DFT results

- 4H-carborundum, substitutional Cu impurity at the Si site, 4H polytype, charge 0, spin 3/2, on the hexagonal site of Si, about C3v symmetry, nucleus: Cu with 4 C at 2.01 to 2.02 Å, part of the defect and with the most spin: DD-PBE0 on HSE06 geometries (remark: not checked against measurements) ⁶³Cu quadrupole coupling constant C_Q -2.45 MHz
- alpha-quartz SiO2 (space group P3221), Cu on Si's site, charge -1, spin 1, about C2 symmetry, nucleus: Cu with 4 O at 1.81 to 1.82 Å, part of the defect and with the most spin: r²SCAN on HSE06 geometries (remark: not checked against measurements) ⁶³Cu quadrupole coupling constant C_Q -54.7 MHz
- monoclinic hafnium(IV) oxide (space group #14), substitutional Cu impurity at the Hf site, charge 0, spin 1/2, about C1 symmetry, nucleus: Cu with 4 O at 1.81 to 1.89 Å, part of the defect, 3.06 Å from the atom with the most spin: DD-PBE0 on HSE06 geometries (remark: not checked against measurements; a lower, rearranged state exists) ⁶³Cu quadrupole coupling constant C_Q 97.7 MHz
- ZnO (zinc monoxide), Zn vacancy neighboring a substitutional Cu impurity at the Zn site, charge +1, spin 2, about C1 symmetry, nucleus: Cu with 4 O at 1.82 to 1.94 Å, part of the defect and with the most spin: DD-PBE0 on HSE06 geometries (remark: not checked against measurements; the ground state is unsure; sensitive to the k-mesh; rough, as it's sensitive to the k-mesh) ⁶³Cu quadrupole coupling constant C_Q 60.3 MHz
- anatase titanium(IV) oxide, substitutional Cu impurity at the Ti site, charge +2, spin 5/2, about Cs symmetry, nucleus: Cu with 6 O at 1.93 to 2.01 Å, part of the defect and with the most spin: PBEsol on HSE06 geometries (remark: not checked against measurements; a lower, rearranged state exists) ⁶³Cu quadrupole coupling constant C_Q -1.92 MHz
- cubic diamond (carbon), substitutional Cu impurity, charge -1, spin 1, about C2v symmetry, nucleus: Cu with 8 C at 1.76 to 2.49 Å, part of the defect and with the most spin: hybrid DFT (HSE06) (remark: not checked against measurements) ⁶³Cu quadrupole coupling constant C_Q 109 MHz, asymmetry parameter of the electric-field-gradient (EFG) tensor 0.56
- Si (elemental silicon), Cu interstitial defect neighboring a substitutional Zn impurity, charge 0, spin 1/2, about Cs symmetry, nucleus: Cu with 1 Zn at 2.32 Å and 7 Si at 2.52 to 2.89 Å, part of the defect, 2.53 Å from the atom with the most spin: hybrid DFT (HSE06) (remark: not checked against measurements; the sign means little, as η is near 1) ⁶³Cu quadrupole coupling constant C_Q -10.1 MHz, asymmetry parameter of the electric-field-gradient (EFG) tensor 0.94
- zinc-blende SiGe (space group #216), substitutional Cu impurity at the Si site, an ordered alloy, charge 0, spin 1/2, about Cs symmetry, nucleus: Cu with 4 Ge at 2.33 to 2.39 Å, part of the defect, 2.39 Å from the atom with the most spin: PBEsol on HSE06 geometries (remark: not checked against measurements; not the lowest state that a search found; not HSE06's ground state; probably depends on the cell's size; a mean over unlike nuclei or directions; sensitive to the k-mesh; rough, as it's sensitive to the k-mesh; the sign means little, as η is near 1) ⁶³Cu quadrupole coupling constant C_Q 30.1 MHz